Calculated properties

RPBE//rev-vdW-DF2 gives the dissociation of adsorbed CH3CH2OH to adsorbed CH2CH2OH and H on Rh(111) with 1.9 preadsorbed acetylacetonate ligands per nm² (1.57 nm² cell, acac: acetylacetonate) (remark: the clean surface's cell may differ in width) a change in apparent activation energy relative to the clean surface, both measured from the gas phase of 0.33 eV.
HSE predicts that an O atom (bonded to 2 Si at 1.61 to 1.62 Å with an angle of 136°; 2.2 Å from the defect's centre; 2.2 Å into the amorphous SiO2 from the interface at the C face (000-1) of 4H-SiC) at an O vacancy (charge 0; 3.4 Å into the amorphous SiO2 from the interface at the C face (000-1) of 4H-SiC) in a stack of nitrided 4H-SiC/SiO2 stack with (0001) and (000-1) interfaces (remark: one small model of the interface) has a ground-state IAO charge of O of -0.92 e.
ωB97M-V/SMD//B3LYP-D4 predicts that the first intermediate in the aqueous cleavage of the Si-O bond of Si(OH)2F-OH by acid hydrolysis with H3O⁺ (3 further explicit waters, etchant at 1 mol/L, associative path; at this point: adduct) has a Wiberg bond index of the Si–O bond to the leaving group of 0.65, an IAO atomic charge at the Si centre of 1.94 e and a leaving O atom charge (IAO) of -0.85 e.
RPBE//rev-vdW-DF2 predicts that CHOH on C2H5/Ru(10-15) at a precoverage of 5.9 C2H5/nm² (supercell area of 1.35 nm²) (remark: the same calculation in rev-vdW-DF2 missed its lab check on clean surfaces; the layer rearranges into a higher form than its reference, and a lower one may exist; the layer has a lower arrangement that the search missed; the search may have missed a lower arrangement of the layer) has a formation energy taking CH4(g), H2O(g) and H2(g) as reference states of 2.38 eV and a change in adsorption energy relative to the clean surface (positive = weaker binding) of 0.88 eV.
r2SCAN ΔSCF on r2SCAN+rVV10 geometries gives a C atom (in CH3O3S; bonded to 3 H and S) of the adsorbed product of the step OH* + MeSO3H → O3SMe* + H2O on hydroxylated (010) surface of β-Ga2O3 with OH densities of 5.8 nm⁻² (terminal) and 5.8 nm⁻² (bridging) (θ = 0.73 nm⁻²) (remark: its lab check passed, but had no case like this; the product may have lower forms) a C 1s core ionization energy (relative to the vacuum level of the surface with no adsorbate, calibrated using one experimental peak) of 290.69 eV.
PBEsol on HSE06 geometries predicts that C on Ge's site next to N on Ge's site in diamond-cubic Ge in Fd-3m (at the measured lattice, charge 0, spin 1/2, about C3v symmetry, nucleus: Ge with 4 Ge at 2.45 Å, 5.78 Å from the atom with the most spin, mean of 3 alike) has an atomic spin population (Voronoi partitioning) of 0.012 electrons.
r²SCAN gives an In atom (bonded to 5 O and 1 H; to 6 O without the defect; 2.25 Å from the defect) at an O vacancy holding one H (charge +1; as H on metal; the missing O was bonded to 2 In and 2 Ga; nearest metals Ga at 1.9 Å, In at 2.1 Å, In at 2.3 Å, Ga at 2.5 Å and Ga at 3.7 Å) in amorphous indium gallium oxide with an atomic In:Ga ratio of 1:2 (remark: not checked against measurements; a learned potential made the glass; the structure isn't a minimum in HSE06; without the cell's charged background, about 0.2 eV higher per unit of positive charge; with the core hole its sign may differ) an In 1s binding energy shift without final-state effects, relative to the In average in the defect-free film of 0.12 eV and a defect-induced initial-state shift in the In 1s binding energy of the same atom of 0.39 eV.
r2SCAN+rVV10 gives a surface O atom (bonded to Ga and In, and to Hf of the adsorbate; 0.4 Å below the adsorbate-free surface's top heavy atom) beside reacted Hf(NEtMe)4 (turned into C12H33HfN4 (with H from the slab, on Ga and O)) on amorphous InGaZnO4 with 6.9 OH groups/nm² (θ = 0.43 nm⁻²) (remark: one small patch, and a learned potential made the glass; the surface is metastable, as it has a lower form; other products may be lower) a length of the O–Ga bond of 1.93 Å, a length of the O–In bond of 2.06 Å and an O–Hf bond length to the adsorbate of 2.11 Å.
HSE06 on r2SCAN geometries predicts that an O atom (bonded to 2 Ga and 1 Zn; 2.78 Å from the defect) at an O vacancy holding one H (charge +1; as H on metal; the missing O was bonded to 2 Ga and 1 Zn; nearest metals Ga at 1.8 Å, Zn at 2.1 Å, Ga at 2.7 Å, Ga at 3.6 Å and Ga at 3.6 Å) in amorphous Ga-Zn oxide (Ga:Zn = 2:1) (remark: such values missed their lab check; a learned potential made the glass) has a C_Q(¹⁷O) of 5.71 MHz.
r2SCAN with semicore states gives a Ga atom (bonded to 4 O at 1.82 to 1.86 Å) (the highest in coupling of 3 such) in amorphous indium gallium zinc oxide with an atomic ratio of In:Ga:Zn = 1:4:1 (pristine, quenched model 5) (remark: such values missed their lab check; a learned potential made the glass) a ⁷¹Ga quadrupolar coupling constant C_Q of 15.8 MHz.
G₀W₀@r2SCAN + r2SCAN relaxation energies predicts that boron substituting for selenium (B_Se) in Zn7MgSe8 in F-43m (ordered alloy, 16e site, CN = 4 (Zn), mean bond 2.47 Å) (remark: the host's gap may be too narrow; not converged with the cell's size; not checked against measurements) has a charge-state transition level (0/3+) referenced to the VBM of 1.14 eV.
r2SCAN+rVV10 predicts that a parallel bilayer of WSi2N4 in AbBcBbA AbBcBbA stacking (anion sites in capitals, lowest plane first, at a biaxial strain of -4%) (remark: not checked against measurements) has a ΔE w.r.t. AbBcBbA BcCaCcB stacking of 51.30 meV per unit cell and a spacing of the atomic planes bounding the van der Waals gap of 3.407 Å.
r²SCAN gives an interstitial argon atom (Ar_i) in HfN in Fm-3m (lowest-energy site, kick-out configuration: Ar on N site with the N atom ejected, Ar coordinated by 4 N and 6 Hf, host N off lattice sites) a Bader charge on Ar of -0.30 e and a volume of the Ar atom's Bader basin of 13.6 Å3.
HSE06 ΔSCF on r2SCAN geometries predicts that the gallium-sulfur pair (Ga_Al–S_N) in w-AlN (charge -1, atom: Ga with 3 N at 2.06 to 2.08 Å, 1 S at 2.44 Å and 2 Al at 2.44 to 2.45 Å, part of the defect) (remark: such values missed their lab check, which had only other elements) has a Ga 2p core-level binding energy shift relative to substitutional Ga on the Al site in charge state 0 of -1.73 eV.
B3LYP-D4/C-PCM predicts that the first activated complex in the rupture of the Si–N bond of SiF3–NHSiH3 (a cluster mimicking silicon nitride) by HF2⁻ in aqueous medium (4 further explicit waters, etchant at 1 mol/L, associative path; at this point: Si-F forms and H transfer) has a Si–N_LG distance (LG: leaving group) of 1.677 Å, a modulus of the imaginary frequency ω_i of 100 cm⁻¹, a d(Si–F) of the forming bond of 2.382 Å and an attack angle relative to the bond to the leaving group of 81 °.
r²SCAN predicts that oxygen diffusing interstitially in W2C in P-31m (remark: not checked against measurements) has a classical energy barrier to three-dimensional migration (no ZPE) of 2.03 eV and a zero-point-corrected energy barrier to three-dimensional migration of 2.02 eV.